LaNiAs₂ (space group P4/nmm, no. 129), +2% biaxial strain in the (001) plane, other dimensions held
functional: optB88-vdW
calculated energy gap: 0.00 eV